Calculated properties

Calculations on the (Y_Hf–Li_i) defect complex in monoclinic hafnium oxide (in the q = 0 charge state) with r²SCAN (remark: such values missed their lab check, which had only other elements) yield an initial-state Hf 4f binding-energy shift from the perfect crystal (one atom 2.0 Å from the defect's centre) of 0.02 eV, an initial-state Hf 4f binding-energy shift from the perfect crystal (one atom 2.3 Å from the defect's centre) of 0.02 eV and an initial-state Hf 4f binding-energy shift from the perfect crystal (one atom 4.6 Å from the defect's centre) of 0.12 eV.